Task: estimate the the study of a defect (r2SCAN+rVV10, along one configuration coordinate) result for arsenic replacing selenium in CdBe3Se4 (I-42m).
Answer: Huang-Rhys factor of the defect 8.9 and RT width of the acceptor PL band 0.36 eV